DFT results

According to vdW-DF2, the (100) facet of GaIn2As2Sb (space group Imm2, #44) (8.6 Å film) has an EA of 4.11 eV.
At the DFT-HSE06 level, a sheet of HfTiN2Cl2 (space group P21/m) (2 layers) shows an EA of 4.80 eV.
According to DFT (LDA), a two-dimensional crystal of GeBiSbTe4 (space group R3m, #160) (1 layer) (remark: doubtful) has an EA of 4.35 eV.
According to DFT-PBE, a (001)-oriented film of MgS (magnesium sulfide) (about 10 Å thick, with Sn for the outermost Mg) has an EA of 3.57 eV.
According to r²SCAN+D3(BJ), a two-dimensional crystal of GaInSeTe (space group R3m, #160) (1 layer) (remark: doubtful) has an EA of 4.39 eV.
According to HSE06+D3(BJ)-ATM, the (111) facet of cuprite-type silver(I) oxide (space group Pn-3m, #224) (5.4 Å film) has an EA of 4.05 eV.
According to LAK, the (101) facet of Bi2O2Se (bismuth oxyselenide) (space group I4/mmm, #139) (3.7 Å film) has an EA of 3.26 eV.
At the HSE06@PBE level, the (100) facet of ordered Mg0.5Zn0.5F2 (space group P-421m, #113) (9.5 Å film) shows an EA of 4.02 eV.
At the optB86b-vdW level, a two-dimensional crystal of Hf2PS2Cl (space group Pm, #6) (4 layers) (remark: doubtful) shows an EA of 5.46 eV.
At the DFT-PBEsol level, the (11-20) surface of MgZnO2 (space group P3m1) (8.2 Å film) shows an EA of 3.65 eV.
Measurements on SnS2 (P-3m1) find an electron affinity of 4.16 eV (single crystal, 300 K, slight surface contamination, possible band bending, XPS and IPES). According to TPSS, a two-dimensional crystal of berndtite (tin disulfide) (space group P-3m1, #164) (3 layers) has an EA of 5.16 eV.
According to DFT-PBEsol, the (10-10) surface of In3AlGa2P3As3 (space group P31m) (6.2 Å film) has an EA of 4.48 eV.
According to WC, the (11-20) facet of CuPt-ordered GaAs0.5Sb0.5 (4.2 Å film) has an EA of 3.70 eV.
At the HSE06@PBE level, the (010) facet of HfY2GeO7 (space group Cm, #8) (13.9 Å film) shows an EA of 1.63 eV.
At the DFT-PBEsol level, the (10-10) facet of AlSc2N3 (space group P-3m1, #164) (5.3 Å film) shows an EA of 3.13 eV.
According to PBE+D3(BJ), the (11-20) facet of Ga4InAs4Sb (space group R3m, #160) (4.1 Å film) has an EA of 3.53 eV.